Computed values

With PBEsol ΔSCF on r2SCAN geometries, we obtain for a phosphorus–carbon defect pair (P_Si–C_Si) in α-quartz silica (charge +1, atom: C with 3 O at 1.28 to 1.29 Å, part of the defect) (remark: such values missed their lab check; less sure, as charge may have moved towards the hole) a C 1s XPS chemical shift vs. C on the Si site (q = 0) of 0.76 eV.
Calculations on a C atom (in C4HF6; bonded to 3 F and C) of reacted hexafluorobutadiene (turned into C4HF6 (with H from the slab, on Ru)) on Ru(0001) surface with a monolayer of hydrogen adsorbed at fcc hollow sites (adsorbed at an areal density of 0.99/nm²) with r2SCAN ΔSCF on r2SCAN+rVV10 geometries (remark: not checked against measurements; other products may be lower) yield a ΔBE(C 1s) vs. C bonded to 2 F and C in C4F6(g) after adding Φ of the adsorbate-free surface of 0.14 eV, a C 1s BE shift due to initial-state effects (reference: C attached to 2 F and one other C in an isolated C4F6 molecule, after addition of the work function of the surface without adsorbate) of 1.47 eV and a final-state part of ΔBE(C 1s) vs. C bonded to 2 F and C in C4F6(g) (work function Φ of the adsorbate-free surface added) of -1.33 eV.